Within DFT-r2SCAN, MoN4Na2Si in I-4 (+4.5% biaxial strain in the (001) plane) is found to have a calculated bandgap energy of 2.62 eV.
Within DFT-HSE06, Pd5AgSe in P4/mmm is found to have a near-Fermi-level density of states (DOS, window half-width ≈ 0.2 eV) of 0.332 states/eV per atom.